HSE06 on r2SCAN+rVV10 geometries gives layered hexagonal (held flat) GaN with Sc on 33.3% of the cation sites (clamped to the wurtzite phase's (0001) plane at -3% biaxial strain, one quasi-random Ga32Sc16N48 cell) (remark: this method missed its lab check) a calculated electronic band gap (counting any defect levels) of 2.76 eV.
HSE06 on r2SCAN+rVV10 geometries gives a parallel bilayer of MoSe2 in AbA BcB stacking (at +2% biaxial strain, sites lettered from the bottom, anions in capitals) (remark: not checked against measurements) a calculated electronic band gap of 1.29 eV.
DFT (LDA) gives zinc blende AlN with Ca on 8.33% of the cation sites and Ge on 8.33% of the cation sites (stress-free, one quasi-random Al40Ca4Ge4N48 cell) (remark: the same calculation in HSE06 missed its lab check) a calculated electronic band gap (counting any defect levels) of 2.19 eV.
DFT (r2SCAN) predicts that calcium- and titanium-codoped wurtzite AlN, with 8.33% and 8.33% of cation sites occupied, respectively ((0001) film at -3% biaxial strain, one quasi-random Al40Ca4Ti4N48 cell) (remark: the same calculation in HSE06 missed its lab check) has a calculated electronic band gap (counting any defect levels) of 1.97 eV.
DFT (PBEsol) gives zinc blende GaN with Ca on 8.33% of the cation sites and Ge on 8.33% of the cation sites (stress-free, one quasi-random Ga40Ca4Ge4N48 cell) (remark: the same calculation in HSE06 missed its lab check) a calculated electronic band gap (counting any defect levels) of 1.14 eV.
HSE06 on r2SCAN+rVV10 geometries gives polar orthorhombic (Pca21) Hf0.5Zr0.5O2 with Gd on 6.25% of the cation sites, Ce on 3.12% of the cation sites and compensating vacancies on 1.56% of the O sites (stress-free, one quasi-random Zr15Hf14Gd2CeO63 cell, uniform polarization reversal through the tetragonal structure) (remark: 4f levels left out) a calculated electronic band gap (at the transition state) of 4.00 eV.
HSE06 on r2SCAN+rVV10 geometries predicts that polar orthorhombic (Pca21) ZrO2 ((001) film at +2% biaxial strain, uniform polarization reversal with the polar and spacer layers swapping roles) has a calculated electronic band gap (at the transition state) of 5.77 eV.
DFT (PBEsol) predicts that planar-constrained hexagonal h-GaN with 33.3% of the cations replaced by Nd (stress-free, one quasi-random Ga32Nd16N48 cell) (remark: the same calculation in HSE06 missed its lab check; 4f levels left out) has a calculated electronic band gap (counting any defect levels) of 0.98 eV.
HSE06 on r2SCAN+rVV10 geometries gives layered hexagonal (held flat) AlN with Zn on 8.33% of the cation sites and Si on 8.33% of the cation sites (clamped to the wurtzite phase's (0001) plane at +2% biaxial strain, one quasi-random Al40Zn4Si4N48 cell) (remark: this method missed its lab check) a calculated electronic band gap (counting any defect levels) of 4.44 eV.
HSE06 on r2SCAN+rVV10 geometries predicts that O-deficient, Al-doped monoclinic Hf0.5Zr0.5O2 (P21/c), 12.5% of cation sites holding Al and 3.12% of O sites empty for charge neutrality (stress-free, one quasi-random Hf14Zr14Al4O62 cell) (remark: not checked against measurements) has a calculated electronic band gap (counting any defect levels) of 5.35 eV.
HSE06 on r2SCAN+rVV10 geometries predicts that rutile-phase TiO2 containing 1 Mg in place of Ti and 1 vacant O site per 8 formula units (lowest arrangement found, (110) film clamped to the lattice of MoO2, space group P1) (remark: not checked against measurements; for one orientation of the dopants) has a calculated electronic band gap of 4.04 eV.
DFT (PBEsol) predicts that the polar Pca2₁ phase of Hf0.5Zr0.5O2 with 3.12 cat.% Mg and compensating vacancies on 1.56% of O sites (stress-free, one quasi-random Zr16Hf15MgO63 cell) (remark: not checked against measurements) has a calculated electronic band gap (counting any defect levels) of 3.67 eV.
DFT (r2SCAN) gives wurtzite AlN with Ca on 16.7% of the cation sites and Zr on 16.7% of the cation sites ((0001) film at +3% biaxial strain, one quasi-random Al32Ca8Zr8N48 cell) (remark: the same calculation in HSE06 missed its lab check) a calculated electronic band gap (counting any defect levels) of 1.80 eV.
DFT (r2SCAN) gives P42/nmc-phase HfO2 with 1.56% O-site vacancies left uncompensated (clamped to the polar phase's (111) plane at 0% biaxial strain, in its own lowest orientation, Hf32O63 cell) (remark: not checked against measurements) a calculated electronic band gap (counting any defect levels) of 1.97 eV.
HSE06 on r2SCAN+rVV10 geometries gives antipolar o-ZrO2 (Pbca) containing 12.5% Y and 6.25% Ce on a cation basis plus compensating V_O on 3.12% of the O sublattice (stress-free, one quasi-random Zr26Y4Ce2O62 cell) (remark: not checked against measurements; the antipolar phase is strongly distorted) a calculated electronic band gap (counting any defect levels) of 3.67 eV.
DD-PBE0 on r2SCAN+rVV10 geometries gives perovskite YScO3 a calculated electronic band gap of 6.69 eV. In experiments on YScO3 (amorphous), the band gap is 6.0 eV (film).
HSE06 on r2SCAN+rVV10 geometries predicts that w-Al0.75Sc0.25N with Zn at 12.5% of the metal sites and charge-balancing vacancies at 4.17% of the N sites (stress-free, one quasi-random Al30Sc12Zn6N46 cell) (remark: this method missed its lab check) has a calculated electronic band gap (counting any defect levels) of 2.21 eV.
DFT (PBEsol) gives polar orthorhombic ZrO2 (space group 29) with a cation-site Ce fraction of 6.25% ((001) film at -2% biaxial strain, one quasi-random Zr30Ce2O64 cell) (remark: not checked against measurements) a calculated electronic band gap (counting any defect levels) of 2.17 eV.
HSE06 on r2SCAN+rVV10 geometries predicts that the nonpolar orthorhombic Pbcn polymorph of HfO2 at cation fractions of 6.25% Y and 6.25% Nb (stress-free, one quasi-random Hf28Y2Nb2O64 cell) (remark: not checked against measurements) has a calculated electronic band gap (counting any defect levels) of 5.17 eV.
HSE06 on r2SCAN+rVV10 geometries predicts that the antipolar Pbca phase of ZrO2 with Gd and Nb substituted on 3.12% and 3.12% of the cation sites, respectively (stress-free, one quasi-random Zr30GdNbO64 cell) (remark: not checked against measurements; 4f levels left out) has a calculated electronic band gap (counting any defect levels) of 4.74 eV.
DD-PBE0 on r2SCAN+rVV10 geometries predicts that rutile TiO2 with 2 Sc for Ti and 1 O vacancy in 8 formula units (lowest arrangement found, (110) film at -2% biaxial strain, space group Imm2) (remark: not checked against measurements; for one orientation of the dopants) has a calculated electronic band gap of 4.14 eV.
HSE06 on r2SCAN+rVV10 geometries gives non-polar orthorhombic (Pbcn) HfO2 with Lu on 6.25% of the cation sites and Ta on 6.25% of the cation sites (stress-free, one quasi-random Hf28Lu2Ta2O64 cell) (remark: not checked against measurements) a calculated electronic band gap (counting any defect levels) of 5.90 eV.
DFT (r2SCAN) gives Ce-doped orthorhombic Pbcn HfO2 with 6.25% of cation sites doped (clamped to the polar phase's (111) plane at +2% biaxial strain, in its own lowest orientation, one quasi-random Hf30Ce2O64 cell) (remark: not checked against measurements) a calculated electronic band gap (counting any defect levels) of 2.38 eV.
r2SCAN+rVV10 predicts that Ruddlesden-Popper Sr3Ti2O7 with 1 Ba for Sr in 2 formula units (stress-free, space group Cmmm) (remark: not checked against measurements) has a calculated electronic band gap of 2.31 eV.
DD-PBE0 on r2SCAN+rVV10 geometries gives rutile-phase TiO2 containing 2 Y in place of Ti and 1 vacant O site per 8 formula units (lowest arrangement found, stress-free, space group Imm2) (remark: not checked against measurements) a calculated electronic band gap of 4.26 eV.
r2SCAN+rVV10 predicts that rutile-phase TiO2 containing 2 La in place of Ti and 1 vacant O site per 8 formula units (lowest arrangement found, (001) film at -2% biaxial strain, space group P1) (remark: not checked against measurements; the rutile cell is partly reconstructed) has a calculated electronic band gap of 3.15 eV.
r2SCAN+rVV10 gives AlN held in the flat h-BN-type structure with 8.33% cation substitution by lanthanum arranged as complete [0001] columns (stress-free, Al44La4N48 cell) (remark: the same calculation in HSE06 missed its lab check) a calculated electronic band gap (counting any defect levels) of 2.55 eV.
DD-PBE0 on r2SCAN+rVV10 geometries gives rutile TiO2 with 2 Er for Ti and 1 O vacancy in 8 formula units (lowest arrangement found, stress-free, space group Imm2) (remark: not checked against measurements; 4f levels left out) a calculated electronic band gap of 4.22 eV.
HSE06 on r2SCAN+rVV10 geometries predicts that w-Al0.75Sc0.25N:Y with Y at 16.7% of cation sites ((0001) film at +3% biaxial strain, one quasi-random Al28Sc12Y8N48 cell, uniform polarization reversal through the layered hexagonal structure) has a calculated electronic band gap (at the transition state) of 2.44 eV.
DFT (r2SCAN) gives polar orthorhombic HfO2 (space group Pca2₁) (clamped to the polar phase's (011) plane at 0% biaxial strain, in its own lowest orientation) (remark: not checked against measurements) a calculated electronic band gap of 4.98 eV.
HSE06 on r2SCAN+rVV10 geometries predicts that zinc blende Al0.75Sc0.25N with Gd on 16.7% of the cation sites (stress-free, one quasi-random Al28Sc12Gd8N48 cell) (remark: this method missed its lab check; 4f levels left out) has a calculated electronic band gap (counting any defect levels) of 3.63 eV.
DFT (LDA) gives a 3-layer stack of H-MoTe2 in AbA BcB CaC stacking (sites lettered from the bottom, anions in capitals) (remark: not checked against measurements) a calculated electronic band gap of 0.84 eV.